DFT results

| Crystal | Functional | Remark | log10 of the forward rate constant in s⁻¹ at 200 °C | log10 of the forward rate constant in s⁻¹ at 300 °C | log10 of the forward rate constant in s⁻¹ at 400 °C | log10 of the reverse reaction rate per site in s⁻¹ at unit coverages and 300 °C |
|---|---|---|---|---|---|---|
| CHNHCHC(ads) → CCHNHC(ads) + H(ads) on the Ni(111) surface | harmonic transition-state theory on RPBE//rev-vdW-DF2 | - | 9.7 | 10.3 | 10.8 | 7.1 |
| elementary step CHCCCHO* + * → CCCHO* + CH* on Mo(110) | harmonic transition-state theory on optB88-vdW//rev-vdW-DF2 | the same calculation in rev-vdW-DF2 missed its lab check on barriers | 5.7 | 7.0 | 7.9 | 2.2 |